Computed values

Crystal & Symmetry & Case & Functional & Remark & Ionization potential (IP) [eV] \\
\hline
In3AsS3 & Cm & (010) surface, 4.0 Å film & LDA & doubtful & 5.93 \\